First-principles data

## orthorhombic silver(I) tricyanomethanide (AgC4N3) [Ima2, No. 46]
r2SCAN+D4 results
crystal density: 2.73 g/cm³
energy relative to competing phases: 514 meV per atom